Computed values

| Compound | Symmetry | System | Method | Strain normal to the (0001) plane [%] |
|---|---|---|---|---|
| ordered Ge<sub>1.5</sub>Si<sub>1.5</sub>N<sub>4</sub> | P-6, hexagonal | biaxial ε<sub>∥</sub> = +1.5%, (0001) plane | GGA-PBEsol | -0.594 |
| MoWSe<sub>2</sub>Te<sub>2</sub> | P3m1, trigonal | biaxial ε<sub>∥</sub> = -1%, (0001) plane | rev-vdW-DF2 | 0.493 |
| gallium indium oxide GaInO<sub>3</sub> | R3c, rhombohedral | biaxial ε<sub>∥</sub> = +1.5%, (0001) plane | GGA-PBE | -1.170 |
| chromium gallium oxide CrGaO<sub>3</sub> | R32, rhombohedral | biaxial ε<sub>∥</sub> = +1.5%, (0001) plane | GGA-PBEsol | -1.509 |
| NiBrI | R3m, rhombohedral | biaxial ε<sub>∥</sub> = +1.5%, (0001) plane | rev-vdW-DF2 | -0.961 |
| hexagonal neodymium oxide | - | biaxial ε<sub>∥</sub> = +1.5%, (0001) plane | GGA-PBEsol | -0.807 |
| Cs2O | R-3m | -3% biaxial strain in the (0001) plane | GGA-PBE | 2.049 |
| tin platinum sulfide SnPtS<sub>4</sub> | P-3m1, trigonal | biaxial ε<sub>∥</sub> = +1.5%, (0001) plane | PBE+D3(BJ) | -2.361 |
| scandium copper indium oxide ScCu<sub>2</sub>InO<sub>4</sub> | P-3m1, trigonal | biaxial ε<sub>∥</sub> = -1.5%, (0001) plane | r²SCAN | 0.859 |
| intermetallic Ag<sub>4</sub>In | P-6m2, hexagonal | biaxial ε<sub>∥</sub> = +2.4%, (0001) plane | GGA-PBEsol | -1.942 |
| ordered Sn<sub>0.2</sub>Si<sub>0.8</sub>C | R3m, rhombohedral | biaxial ε<sub>∥</sub> = +0.5%, (0001) plane | GGA-PBE | -0.116 |
| scandium indium aluminum nitride Sc<sub>2</sub>In<sub>2</sub>AlN<sub>5</sub> | R3m, rhombohedral | biaxial ε<sub>∥</sub> = -1.2%, (0001) plane | GGA-PBEsol | 0.576 |
| TiWN2 | P-6m2 | +2% biaxial strain in the (0001) plane | GGA-PBEsol | -1.293 |
| zirconium nitride chloride (ZrNCl) | R-3m, rhombohedral | biaxial ε<sub>∥</sub> = -1.5%, (0001) plane | r2SCAN+D3(BJ) | 1.111 |
| mercury telluride (HgTe) | P3<sub>2</sub>21, trigonal | biaxial ε<sub>∥</sub> = +1.5%, (0001) plane | GGA-PBEsol | -1.333 |
| InGa2AlO6 | R3 | +1.2% biaxial strain in the (0001) plane | GGA-PBEsol | -0.903 |
| ordered PbS<sub>0.75</sub>Se<sub>0.25</sub> | R-3m, rhombohedral | biaxial ε<sub>∥</sub> = -1.5%, (0001) plane | GGA-PBEsol | 1.619 |
| GeSi<sub>2</sub> | P-3m1, trigonal | biaxial ε<sub>∥</sub> = -3.6%, (0001) plane | GGA-PBEsol | 1.838 |
| scandium indium aluminum nitride Sc<sub>2</sub>In<sub>2</sub>Al<sub>3</sub>N<sub>7</sub> | R3m, rhombohedral | biaxial ε<sub>∥</sub> = -1%, (0001) plane | r²SCAN | 0.371 |
| aluminum vanadium carbide AlVC<sub>2</sub> | P3m1, trigonal | biaxial ε<sub>∥</sub> = -2%, (0001) plane | GGA-PBEsol | 1.223 |
| ordered Ga<sub>0.25</sub>Al<sub>0.75</sub>N | P3m1, trigonal | biaxial ε<sub>∥</sub> = +3%, (0001) plane | GGA-PBEsol | -1.763 |
| intermetallic MgTiNi<sub>2</sub>Bi<sub>2</sub> | R3m, rhombohedral | biaxial ε<sub>∥</sub> = +1%, (0001) plane | GGA-PBEsol | -0.723 |
| ZrHfSnSrO<sub>6</sub> | R3m, rhombohedral | biaxial ε<sub>∥</sub> = -0.5%, (0001) plane | GGA-PBE | 0.439 |
| HfSnS2Se2 | P3m1 | +1.5% biaxial strain in the (0001) plane | PBE+D3(BJ) | -0.902 |
| Zr2InC MAX phase | P63/mmc | +3% biaxial strain in the (0001) plane | r²SCAN | -1.547 |
| Pt<sub>2</sub>Ti<sub>2</sub>GeSi | R3m, rhombohedral | biaxial ε<sub>∥</sub> = +0.8%, (0001) plane | GGA-PBE | -0.592 |
| Mo<sub>2</sub>S<sub>2</sub>SeTe | P3m1, trigonal | biaxial ε<sub>∥</sub> = +1.5%, (0001) plane | PBE+D3(BJ) | -0.567 |
| W4Se5Te3 | P3m1 | -0.75% biaxial strain in the (0001) plane | PBE+D3(BJ) | 0.310 |
| indium gallium yttrium nitride In<sub>2</sub>Ga<sub>3</sub>YN<sub>6</sub> | P3m1, trigonal | biaxial ε<sub>∥</sub> = +1.5%, (0001) plane | GGA-PBEsol | -1.045 |
| Y<sub>3</sub>C<sub>2</sub>Br | P-3m1, trigonal | biaxial ε<sub>∥</sub> = +1.5%, (0001) plane | DFT-LDA | -0.906 |
| ordered Zr<sub>0.5</sub>Ti<sub>0.5</sub>N | R-3m, rhombohedral | biaxial ε<sub>∥</sub> = -1.2%, (0001) plane | GGA-PBE | 0.974 |
| intermetallic TaMo | R-3m, rhombohedral | biaxial ε<sub>∥</sub> = +4.5%, (0001) plane | r²SCAN | -3.406 |